We ran PBE on a Zr-for-Ti substitution in TiW7 (P2/m) (1 out of 4) and found that its substitution energy E_sub is 0.78 eV.

When a Rh-for-Pt substitution in TiPtSe2Te2 (P-3m1) (1 out of 4) is calculated with rev-vdW-DF2, the substitution energy E_sub is -0.17 eV.

When Sn substituting for P in InPS4 (I-4) (1 in 5) is calculated with PET-OMAD-S (machine-learned potential), the substitution energy E_sub is 0.91 eV.

We ran MACE-MPA-0 (machine-learned potential) on an In-for-Si substitution (site 2 of 5) in Si5C2Ge3 (Cm) (1 out of 15) and found that its substitution energy E_sub is -0.37 eV.

We ran r2SCAN+rVV10 on a Nb-for-W substitution (site 2 of 3) in W3MoS8 (Pmm2) (1 out of 6) (remark: doubtful: it includes the strain energy of another functional's geometry) and found that its substitution energy E_sub is -0.71 eV.

We ran PBEsol on a Ga-for-Al substitution (site 1 of 2) in ScAlN2 (P-3m1) (1 out of 12) and found that its substitution energy E_sub is 2.30 eV.

When a Se-for-P substitution (site 9 of 10) in Ga10AlInP10As2 (P1) (1 out of 10) is calculated with PBE (remark: doubtful: it includes the strain energy of another functional's geometry), the substitution energy E_sub is 0.52 eV.

When a Ti-for-In substitution in ScInO3 (R3c) (1 out of 8) is calculated with PBEsol, the substitution energy E_sub is -2.93 eV.

We ran PBEsol on a Zr-for-Sc substitution in CsCl-type ScAl (1 out of 16) and found that its substitution energy E_sub is 0.28 eV.

When a Cd-for-In substitution (site 3 of 6) in In3As2Sb (Pm) (1 out of 12) is calculated with WC (remark: doubtful: it includes the strain energy of another functional's geometry), the substitution energy E_sub is 0.63 eV.

We ran MACE-MPA-0 (machine-learned potential) on Pb substituting for In in ScInGa2O6 (R3) (1 in 4) and found that its substitution energy E_sub is 2.18 eV.

When a Sb-for-Se substitution (site 7 of 7) in BaGa4Se7 (Pc) (1 out of 14) is calculated with PBE+D4 (remark: doubtful: it includes the strain energy of another functional's geometry), the substitution energy E_sub is 1.98 eV.

We ran PBE on Li substituting for Au in LuAu3Al7 (R-3c) (1 in 12) and found that its substitution energy E_sub is 1.80 eV.

When a Hg-for-Si substitution in SiAl7 (P4/mmm) (1 out of 8) is calculated with MACE-MPA-0 (machine-learned potential), the substitution energy E_sub is 0.30 eV.

We ran PET-MAD-S 1.6 (machine-learned potential) on an In-for-Mo substitution in WMoO2S2 (P-6m2) ((0001) biaxial strain ε∥ = -1% (ordered-cell indexing), 1 of 4 sublattice sites) (remark: doubtful: it includes the strain energy of another functional's geometry) and found that its substitution energy E_sub is 3.79 eV.

When a Sb-for-Cu substitution in CuZnS2 (P3m1) (+2% (0001) epitaxial strain, dopant fraction 1/9) is calculated with PET-OMat-S (machine-learned potential), the substitution energy E_sub is -0.28 eV.

When a B-for-N substitution in W2AlN (P63/mmc) (1 out of 8) is calculated with r²SCAN (remark: doubtful: it includes the strain energy of another functional's geometry), the substitution energy E_sub is 0.50 eV.

When a Bi-for-As substitution in NbSiAs (P4/nmm) (1 out of 8) is calculated with PBEsol, the substitution energy E_sub is 1.67 eV.

When an O-for-F substitution in rutile MgF2 (+1.5% (001) epitaxial strain, dopant fraction 1/16) is calculated with PBE+D3(BJ) (remark: doubtful: it includes the strain energy of another functional's geometry), the substitution energy E_sub is 3.75 eV.

We ran PET-OMat-S (machine-learned potential) on Ga substituting for Sn in TiSnSe4 (P2/m) (1 in 4) (remark: doubtful: it includes the strain energy of another functional's geometry) and found that its substitution energy E_sub is 0.23 eV.

We ran MACE-MPA-0 (machine-learned potential) on a Cu-for-Zn substitution in cubic ZnSe (1 out of 16) and found that its substitution energy E_sub is 1.12 eV.

We ran PW91 on Sb substituting for Se (site 1 of 3) in La3CuGeSe7 (P63) (1 in 14) (remark: doubtful: it includes the strain energy of another functional's geometry) and found that its substitution energy E_sub is 2.51 eV.

When a Te-for-S substitution in HfSSe (P21/m) (1 out of 8) is calculated with LDA (remark: doubtful: it includes the strain energy of another functional's geometry), the substitution energy E_sub is 1.64 eV.

When Br substituting for I in a sheet of YCI (1 in 8) is calculated with PBE, the substitution energy E_sub is -0.60 eV.

When Hg substituting for Ga (site 2 of 3) in InGa3Te2Se2 (P3m1) (1 in 12) is calculated with PBE+D3(BJ), the substitution energy E_sub is 0.77 eV.

We ran PBE on a N-for-C substitution (site 2 of 5) in 15R-SiC (R3m) (1 out of 20) and found that its substitution energy E_sub is 0.04 eV.

When Si substituting for Ga in GaAlNAs (R3m) (1 in 7) is calculated with PBE (remark: doubtful), the substitution energy E_sub is -0.06 eV.

When a Sb-for-Te substitution in Ga2TeSe (P-6m2) (1 out of 8) is calculated with PBE+D3 (remark: doubtful: it includes the strain energy of another functional's geometry), the substitution energy E_sub is 1.41 eV.

We ran PET-OMat-S (machine-learned potential) on Sn substituting for Sb in InGaAsSb (R3m) (1 in 7) and found that its substitution energy E_sub is 0.60 eV.

We ran MACE-MPA-0 (machine-learned potential) on a Bi-for-Se substitution (site 4 of 10) in Cd8Zn3HgS2Se10 (P1) (1 out of 10) and found that its substitution energy E_sub is 1.87 eV.

We ran PBE on a F-for-O substitution (site 5 of 5) in GeSiO4 (C2) (1 out of 24) (remark: doubtful) and found that its substitution energy E_sub is 2.48 eV.

We ran PET-OMat-S (machine-learned potential) on a Ge-for-Al substitution in Ti4AlC2Sb (P-6m2) (1 out of 4) and found that its substitution energy E_sub is -0.51 eV.